First-principles data

Within r²SCAN, Nb3Sb2Te5 (#217) is found to have a K/μ of 1.40, a speed of longitudinal sound waves of 4.91 km s⁻¹, a transverse elastic wave velocity v_t of 2.97 km s⁻¹, a mean sound velocity v_m of 3.28 km s⁻¹, a Debye temperature of 338 K and a minimum lattice contribution to the thermal conductivity of 0.72 W m-1 K-1. Within r2SCAN+rVV10, C2H6NI2 (#2) is found to have a 5p orbital population per I atom (occupied states) of 5.3 and a barycentre of the filled part of the I 5p band referenced to the valence band edge E_v of -1.29 eV. YbRhIn (#62) was studied in r²SCAN, where its mean Bader basin volume V_Bader of Yb equals 16.6 Å³, its mean Bader basin volume V_Bader of Rh equals 25.1 Å³ and its mean Bader basin volume V_Bader of In equals 21.3 Å³. Within r²SCAN, Sc4RuIr2Sn (R-3m) is found to have a bulk modulus B_0 of 139 GPa. Within r2SCAN+rVV10, Ba2Ga2As2P (#12) is found to have a real permittivity ε′ at 633 nm of 9.3 and an ε_2 at 633 nm of 10. Within r²SCAN, Sc5Rh6Al (Immm) is found to have a Sc-3d N(E_F) per eV per Sc atom of 0.17, a Rh-4d N(E_F) per eV per Rh atom of 0.14 and an Al-3p N(E_F) per eV per Al atom of 0.26. Y4RuAl12 (#229) was studied in r²SCAN, where its bare Drude plasma energy equals 3.63 eV, its lowest plasmon excitation energy equals 15.16 eV, its solar-weighted absorptance of an optically thick sample equals 41 %, its visible light transmission (VLT) through a 10 nm film equals 19 % and its mean interband ε″ (800–2500 nm) equals 38. Within r²SCAN, PtCu2Au5 (#55) is found to have an EFG V_zz (Cu) of 0.69 ×10²¹ V/m², an electric field gradient asymmetry η at the copper nucleus of 0.39, an absolute value of eQV_zz/h at the copper nucleus of 3.66 MHz and a highest NQR transition frequency for Cu of 1.88 MHz.